Calculated properties

r²SCAN gives YSc5In4 [P4/mmm, tetragonal] a log moment slope with log volume of 0.25 and a hydrostatic bulk modulus of 64.6 GPa.
r²SCAN predicts that FePd2Au [P4/mmm, tetragonal] has a log moment slope with log volume of 0.20 and a hydrostatic bulk modulus of 168 GPa.